Relaxed structures from a DFT study of a free-standing (111) film of 3 cation layers cut from non-polar orthorhombic (Pbcn) ZrO2; indexed on a 5.0 × 5.6 × 5.2 Å cell, bare

They can include metastable forms, forms that only their symmetry keeps from distorting, and reference structures, such as a clean host or a free molecule. Many lattices were held, and may come from another functional. Learned potentials proposed many of the starting structures, and made any amorphous part.

A film (24 O and 12 Zr atoms), relaxed in r2SCAN+rVV10:
36
Lattice="7.2216 0 0 -3.5017 6.6749 0 0 0 22.8" pbc="T T F"
O 2.739 2.975 7.007
O 0.992 0.824 7.607
O 0.086 4.814 7.67
Zr 0.921 2.902 7.871
O 5.977 2.241 7.983
O 4.233 5.136 8.429
Zr -1.123 6.162 8.431
Zr 4.069 3.053 8.481
Zr 6.35 0.227 8.694
O 4.04 0.87 9.071
O 2.104 3.093 9.426
O 0.103 1.053 10.05
O -0.968 5.829 10.387
O 2.028 5.774 10.412
O 4.377 3.455 10.689
Zr 4.053 0.473 11.231
Zr 2.354 3.95 11.314
O 0.373 3.314 11.571
O 2.516 1.694 11.802
Zr -1.361 4.359 11.823
Zr 0.572 1.141 12.004
O 5.602 1.336 12.393
O -2.823 5.839 12.5
O 0.155 5.782 12.716
O 2.582 4.017 13.354
O -1.682 3.825 13.77
O 0.495 1.602 14.043
Zr 5.635 1.847 14.342
Zr 4.04 5.334 14.612
O 3.725 1.313 14.678
Zr 2.157 2.786 14.85
Zr 0.278 5.766 14.751
O 2.31 6.482 14.978
O -1.552 6.08 15.435
O 0.7 3.982 15.528
O 3.574 3.828 15.793
